crystal; symmetry; functional; result
Ba₃Pt₄In₄; Immm; r2SCAN; "n(Ba 5p) per atom summed over filled states 5.9; barycentre of the filled part of the Ba 5p band referenced to the Fermi energy -13.48 eV; n(Pt 5d) per atom summed over filled states 9.3; barycentre of the filled part of the Pt 5d band referenced to the Fermi energy -2.79 eV; n(In 5s) per atom summed over filled states 1.3; barycentre of the filled part of the In 5s band referenced to the Fermi energy -5.53 eV"
BaCaAsI; R3m; r2SCAN+rVV10; "n(Ba 5p) per atom summed over filled states 6.0; mean energy of the filled barium 5p states measured from the valence band edge -12.80 eV; n(As 4s) per atom summed over filled states 1.8; mean energy of the filled arsenic 4s states measured from the valence band edge -8.52 eV; n(As 4p) per atom summed over filled states 5.0; mean energy of the filled arsenic 4p states measured from the valence band edge -0.49 eV"
C₂₄H₄₆Cl₂P₂Pd; P1̄; r2SCAN+rVV10; "n(Pd 4d) per atom summed over filled states 9.0; mean energy of the filled palladium 4d states measured from the valence band edge -1.63 eV; n(C 2p) per atom summed over filled states 3.3; n(P 3p) per atom summed over filled states 2.9; n(H 1s) per atom summed over filled states 0.7; mean energy of the filled hydrogen 1s states measured from the valence band edge -4.65 eV"
Ag3Au7Sn2; P2/m; r2SCAN; "n(Ag 4d) per atom summed over filled states 9.9; barycentre of the filled part of the Ag 4d band referenced to the Fermi energy -4.78 eV; n(Au 5d) per atom summed over filled states 9.7; barycentre of the filled part of the Au 5d band referenced to the Fermi energy -4.52 eV; n(Sn 5s) per atom summed over filled states 1.7; barycentre of the filled part of the Sn 5s band referenced to the Fermi energy -7.46 eV"
CoRh₅S₈; F4̄3m; r2SCAN; "n(Co 3d) per atom summed over filled states 7.5; mean energy of the filled cobalt 3d states measured from the valence band edge -2.60 eV; n(Rh 4d) per atom summed over filled states 7.9; mean energy of the filled rhodium 4d states measured from the valence band edge -3.00 eV; n(S 3p) per atom summed over filled states 4.4; mean energy of the filled sulfur 3p states measured from the valence band edge -4.40 eV"
NiAu₂(CN)₈·8H₂O; P1̄; r2SCAN+rVV10; "n(Ni 3d) per atom summed over filled states 8.2; mean energy of the filled nickel 3d states measured from the valence band edge -1.17 eV; n(Au 5d) per atom summed over filled states 9.0; mean energy of the filled gold 5d states measured from the valence band edge -5.79 eV; n(C 2p) per atom summed over filled states 2.6; mean energy of the filled carbon 2p states measured from the valence band edge -4.18 eV"
In₄Sn₃; P2₁/m; r2SCAN; "n(In 5s) per atom summed over filled states 1.3; barycentre of the filled part of the In 5s band referenced to the Fermi energy -4.85 eV; n(In 5p) per atom summed over filled states 1.8; barycentre of the filled part of the In 5p band referenced to the Fermi energy -3.38 eV; n(Sn 5s) per atom summed over filled states 1.5; barycentre of the filled part of the Sn 5s band referenced to the Fermi energy -6.77 eV"
C18H13BF2N2O3; P-1; r2SCAN+rVV10; "n(O 2p) per atom summed over filled states 4.4; mean energy of the filled oxygen 2p states measured from the valence band edge -3.66 eV; n(N 2p) per atom summed over filled states 3.5; mean energy of the filled nitrogen 2p states measured from the valence band edge -5.57 eV; n(F 2p) per atom summed over filled states 5.5; mean energy of the filled fluorine 2p states measured from the valence band edge -4.72 eV"
CsAg₃Cl₆; P1; r2SCAN+rVV10; "n(Cs 5p) per atom summed over filled states 6.0; barycentre of the filled part of the Cs 5p band referenced to the Fermi energy -6.70 eV; n(Ag 4d) per atom summed over filled states 9.7; barycentre of the filled part of the Ag 4d band referenced to the Fermi energy -2.90 eV; n(Cl 3p) per atom summed over filled states 5.5; barycentre of the filled part of the Cl 3p band referenced to the Fermi energy -2.52 eV"
Sc₂V₄Al₃C₃; C2/c; r2SCAN; "n(C 2p) per atom summed over filled states 3.3; barycentre of the filled part of the C 2p band referenced to the Fermi energy -3.95 eV"
C₁₇H₁₇ClO₄; P1̄; r2SCAN+rVV10; "n(Cl 3p) per atom summed over filled states 5.1; mean energy of the filled chlorine 3p states measured from the valence band edge -3.63 eV"
Ba2AgIn4Sn3; P-4m2; r2SCAN; "n(Ba 5p) per atom summed over filled states 6.0; barycentre of the filled part of the Ba 5p band referenced to the Fermi energy -14.51 eV; n(Ag 4d) per atom summed over filled states 9.8; barycentre of the filled part of the Ag 4d band referenced to the Fermi energy -4.81 eV; n(In 5s) per atom summed over filled states 1.3; barycentre of the filled part of the In 5s band referenced to the Fermi energy -5.65 eV"
TlIn₂GaSe₄; I222; r2SCAN+rVV10; "n(Ga 4s) per atom summed over filled states 1.0; mean energy of the filled gallium 4s states measured from the valence band edge -7.44 eV; n(Ga 4p) per atom summed over filled states 1.7; n(Se 4p) per atom summed over filled states 4.5; mean energy of the filled selenium 4p states measured from the valence band edge -2.85 eV"
TaNb₂Te₆; Cm; r2SCAN+rVV10; "n(Te 5p) per atom summed over filled states 4.2; barycentre of the filled part of the Te 5p band referenced to the Fermi energy -3.06 eV"
Na₂NpGeTe₄; P2/m; r2SCAN+rVV10; "n(Np 6d) per atom summed over filled states 2.4; n(Np 5f) per atom summed over filled states 4.0; mean energy of the filled neptunium 5f states measured from the valence band edge -1.24 eV; n(Ge 4s) per atom summed over filled states 1.9; mean energy of the filled germanium 4s states measured from the valence band edge -6.69 eV; n(Ge 4p) per atom summed over filled states 2.0"
UNH; R3̄m; r2SCAN; "n(U 6d) per atom summed over filled states 1.9; barycentre of the filled part of the U 6d band referenced to the Fermi energy -4.34 eV; n(U 5f) per atom summed over filled states 2.8; barycentre of the filled part of the U 5f band referenced to the Fermi energy -1.33 eV; n(N 2p) per atom summed over filled states 3.7; barycentre of the filled part of the N 2p band referenced to the Fermi energy -3.86 eV"
Cs₃ThF₇; Cm; r2SCAN; "n(F 2p) per atom summed over filled states 5.6; mean energy of the filled fluorine 2p states measured from the valence band edge -0.74 eV"
Ba₂PtGe₃; Fmmm; r2SCAN; "n(Ba 5p) per atom summed over filled states 6.0; barycentre of the filled part of the Ba 5p band referenced to the Fermi energy -13.55 eV; n(Pt 5d) per atom summed over filled states 9.2; barycentre of the filled part of the Pt 5d band referenced to the Fermi energy -3.09 eV; n(Ge 4s) per atom summed over filled states 1.5; barycentre of the filled part of the Ge 4s band referenced to the Fermi energy -8.40 eV"
C20H18Cl4N8Pd2; P-1; r2SCAN+rVV10; "n(Pd 4d) per atom summed over filled states 8.7; mean energy of the filled palladium 4d states measured from the valence band edge -1.62 eV; n(C 2p) per atom summed over filled states 2.8; mean energy of the filled carbon 2p states measured from the valence band edge -5.15 eV; n(N 2p) per atom summed over filled states 3.1; mean energy of the filled nitrogen 2p states measured from the valence band edge -5.71 eV"
SnTa₄Se₈; P6₃/mmc; r2SCAN; "n(Sn 5s) per atom summed over filled states 1.9; barycentre of the filled part of the Sn 5s band referenced to the Fermi energy -6.19 eV; n(Sn 5p) per atom summed over filled states 1.6; n(Ta 5d) per atom summed over filled states 4.0; barycentre of the filled part of the Ta 5d band referenced to the Fermi energy -2.82 eV; n(Se 4p) per atom summed over filled states 4.4"
NbV₅Ir₂; P4̄m2; r2SCAN; "n(Nb 4d) per atom summed over filled states 4.4; barycentre of the filled part of the Nb 4d band referenced to the Fermi energy -2.77 eV; n(V 3d) per atom summed over filled states 3.9; barycentre of the filled part of the V 3d band referenced to the Fermi energy -1.93 eV; n(Ir 5d) per atom summed over filled states 7.8; barycentre of the filled part of the Ir 5d band referenced to the Fermi energy -3.97 eV"
Ca2Ir2Si; C2/c; r2SCAN; "n(Ir 5d) per atom summed over filled states 8.4; barycentre of the filled part of the Ir 5d band referenced to the Fermi energy -2.69 eV; n(Si 3p) per atom summed over filled states 3.0; barycentre of the filled part of the Si 3p band referenced to the Fermi energy -3.91 eV"
CaCuN; P4₂/mmc; r2SCAN; "n(Cu 3d) per atom summed over filled states 9.5; mean energy of the filled copper 3d states measured from the valence band edge -2.99 eV; n(N 2p) per atom summed over filled states 4.8; mean energy of the filled nitrogen 2p states measured from the valence band edge -3.01 eV"
NpCr₂Si₂; I4/mmm; r2SCAN; "n(Si 3p) per atom summed over filled states 2.9; barycentre of the filled part of the Si 3p band referenced to the Fermi energy -3.08 eV"